Y3RhPd2Sn3 in P-62m, (10-10) surface, 13.0 Å film
functional: DFT-LDA
calculated bandgap energy: 0.0 eV

elemental rubidium in I4/mmm, (0 0 1) facet, 10.7 Å slab
functional: LDA+SOC
WF: 2.3 eV
expt.: Rb (phase not stated): work function 2.16 eV (average of many determinations)

CoPd2 in Immm, (0 0 1) facet, 8.1 Å slab
functional: GGA-PBEsol
average nearest-neighbour interatomic distance: 2.587 Å
z_max − z_min of the slab's atomic positions: 6.599 Å
closest atom–atom distance: 2.574 Å

ZrSeTe in Cm, Sb replacing Te (Sb(Te)) (site 1 of 4), 1/12 substitution
functional: HSE06+D3(BJ)
substitutional energy: 1.6 eV